compound, symmetry, case, functional, result
HfSTe, -, sheet, MACE-MPA-0 (machine-learned potential), lowest optical phonon at the zone centre (negative if imaginary) 96.30 cm⁻¹
Zr2CaSrO6, "I-42m, No. 121", -, MACE-MPA-0 (machine-learned potential), lowest optical phonon at the zone centre (negative if imaginary) -134.8 cm⁻¹
rock-salt HfN, Fm-3m, -, LDA (VWN), density of states within about 0.2 eV of the Fermi level 0.301 states/eV per atom; mean Fermi velocity 11.03 10⁵ m/s
rhombohedral antimony, "R-3m, No. 166", -, PBE+D3(BJ), density of states within about 0.2 eV of the Fermi level 0.072 states/eV per atom